crystal  method  remark  work of separation [J m⁻²]
MoP(10-10)/CaS(100) stack  r²SCAN+rVV10  this method failed a lab check: work of separation  0.614